DFT results

With r2SCAN+rVV10, we obtain for the reaction GaCl3(g) → GaCl2* + Cl* (dissociative adsorption) at two atoms of one trimer (bare As and bare As) on bare (111)B face of GaAs reconstructed with 2×2 periodicity (A = 1.66 nm² per surface cell) a Ga–As distance for the bond formed in the reaction, in the product of 2.44 Å and a Cl–As distance for the bond formed in the reaction, in the product of 2.21 Å.